{"formula": "ScRuAl2O6", "sg": "R3", "xc": "PBE", "formation energy [eV per atom]": -2.5}
{"formula": "cubic ordered Si0.5Sn0.5", "sg": "#225", "xc": "LDA", "formation energy [eV per atom]": 0.3}
{"formula": "monoclinic ordered CrHf0.5Ti0.5N2", "sg": "#10", "xc": "PBE", "formation energy [eV per atom]": -1.1}
{"formula": "tetragonal ordered Mg0.75Zn0.25Se", "sg": "#123", "xc": "optB88-vdW", "formation energy [eV per atom]": -1.2}
{"formula": "trigonal VSnSe4", "sg": "#164", "xc": "r2SCAN+rVV10", "remark": "doubtful: it includes the strain energy of another functional's geometry", "formation energy [eV per atom]": -0.6}
{"formula": "Ru3Ge2", "sg": "P-6m2", "xc": "PBEsol", "formation energy [eV per atom]": 0.1}
{"formula": "tetragonal CeBa2NbO6", "sg": "#123", "xc": "PBE", "formation energy [eV per atom]": -3.0}
{"formula": "orthorhombic W3GeSn5", "sg": "#42", "xc": "PBE", "formation energy [eV per atom]": 0.4}